{"compound": "Cu2SrBaO4", "space_group": "Amm2", "system": "600 K", "method": "r²SCAN", "grain-interior phonon thermal conductivity parallel to a at 100 nm grain size [W/m·K]": 2.3, "κL ∥ b (within one 100 nm grain) [W/m·K]": 1.2, "lattice thermal conductivity along the c axis within a single 100 nm grain [W/m·K]": 1.4}
{"compound": "RbBC4N4", "space_group": "I41/a", "method": "r²SCAN", "remark": "The slope is steeper than 3 meV/K, far beyond any that we have tested, so it's doubtful", "explicit (electron-phonon) part of the temperature derivative of the energy gap at 300 K [meV/K]": -3.18, "electron-phonon zero-point renormalization of the band gap (fixed lattice) [meV]": -912, "electron-phonon renormalization of the band gap at 300 K (fixed lattice) [meV]": -1614}